rock-salt CdTe was studied in DFT-r2SCAN, where its bulk modulus equals 54 GPa. Measurements on CdTe (Fm-3m) find a bulk modulus of 68.7 GPa (6-coordinate, high-pressure phase).
Within DFT-PBEsol, Cr2CGe (P63/mmc, #194) (on the lattice of Ti2CGe) is found to have a mean density of states in a window of roughly ±0.2 eV centred on EF of 0.762 states/eV per atom, a spin polarization near EF of 21.90 % and a largest atomic spin magnetic moment of 1.157 μB.
Within DFT-PBE, LuY2O4Cl (P4/mmm, #123) (at 3 GPa) (remark: doubtful) is found to have a hole effective mass (harmonic mean over directions) of 1.148 mₑ.
SnC (P63mc) (+1% biaxial strain in the (0001) plane) was studied in DFT-PBEsol, where its electron effective mass equals 0.08 mₑ.
Within SevenNet-l3i5 (machine-learned potential), ordered InP0.5As0.5 (Pm, #6) (+1% biaxial strain in the (001) plane) is found to have an atomic volume of 28.4 Å³/atom.
Pb2ZrTiO6 (I4/m, #87) was studied in PBE+U, where its electron effective mass equals 0.29 mₑ.
Within DFT-PBEsol, Sr2TiSnO6 (Fm-3m, #225) (on the lattice of Sr2ZrSnO6) is found to have an average nearest-neighbour interatomic distance of 2.187 angstrom and an average of the 6 shortest interatomic distances from the Ti site of 1.997 angstrom.
SrNi2As2 (P4/nmm, #129) was studied in DFT-PBEsol, where its mean density of states in a window of roughly ±0.2 eV centred on EF equals 0.634 states/eV per atom.